| Compound | Space group | System | Functional | Remark | Result | expt. |
|---|---|---|---|---|---|---|
| AuAg4In | P3m1 | - | HSE06 | doubtful | N(E) within ~0.2 eV of E_F 0.227 states/eV per atom | - |
| AuGa | #62 | - | TPSS | - | N(E) within ~0.2 eV of E_F 0.235 states/eV per atom | - |
| WMoRu₄Ag₂ | #38 | - | HSE06 | - | N(E) within ~0.2 eV of E_F 0.725 states/eV per atom | - |
| Mn3Ir | Pm-3m | - | rMS-RPBEl | - | N(E) within ~0.2 eV of E_F 1.022 states/eV per atom; ⟨v_F⟩ 4.034 10⁵ m/s; spin polarization ratio near the Fermi energy 4.01 %; maximum local spin moment 1.026 μ_B | Mn3Ir (L12 (AuCu3 type), Pm-3m): ordered moment = 2.6 μB (for Mn) |
| Ca₂AgSn | #225 | - | PBEsol | - | N(E) within ~0.2 eV of E_F 0.428 states/eV per atom; ⟨v_F⟩ 5.840 10⁵ m/s; unscreened plasma energy averaged over polarisation directions 4.238 eV; direction-averaged resistivity scaling figure of merit (ρ_0λ) 17.07 10⁻¹⁶ Ω m² | - |
| Hf3NbN3 | R3m | - | OFR2 | - | N(E) within ~0.2 eV of E_F 0.427 states/eV per atom | - |
| hcp Cd | - | under uniaxial strain of -0.75% in the [112̄0] direction | PBEsol | - | N(E) within ~0.2 eV of E_F 0.285 states/eV per atom; unscreened plasma energy averaged over polarisation directions 8.112 eV; strain energy E_s 0.250 meV atom⁻¹; uniaxial stress σ (positive in tension) -0.372 GPa | - |
| Au₆LiAg | #65 | - | rev-vdW-DF2 | - | N(E) within ~0.2 eV of E_F 0.287 states/eV per atom | - |
| Sn3C | R-3m | - | HSE06 | - | N(E) within ~0.2 eV of E_F 0.331 states/eV per atom | - |
| Zr₄N | #221 | - | r2SCAN | - | N(E) within ~0.2 eV of E_F 0.841 states/eV per atom; unscreened plasma energy averaged over polarisation directions 4.446 eV; direction-averaged resistivity scaling figure of merit (ρ_0λ) 10.79 10⁻¹⁶ Ω m² | - |
| YHf₂N₃ | #164 | - | WC | - | N(E) within ~0.2 eV of E_F 0.251 states/eV per atom | - |
| W6GeSi2 | P-62m | - | HSE06 | - | N(E) within ~0.2 eV of E_F 0.358 states/eV per atom | - |
| TiWRu4Al2 | P4/mmm | - | LAK | - | N(E) within ~0.2 eV of E_F 0.053 states/eV per atom | - |
| Hf₂GaAl₃ | #166 | - | r2SCAN | - | N(E) within ~0.2 eV of E_F 0.301 states/eV per atom; unscreened plasma energy averaged over polarisation directions 2.228 eV; ab-plane unscreened plasma frequency 2.169 eV; unscreened plasma frequency along c 2.341 eV; direction-averaged resistivity scaling figure of merit (ρ_0λ) 41.45 10⁻¹⁶ Ω m²; bulk resistivity × MFP, basal plane 41.36 10⁻¹⁶ Ω m² | - |
| TaNbRu₃Co₃ | #99 | - | LDA | - | N(E) within ~0.2 eV of E_F 1.065 states/eV per atom | - |
| MoCu₄Al₃ | #123 | - | r2SCAN | - | N(E) within ~0.2 eV of E_F 0.513 states/eV per atom | - |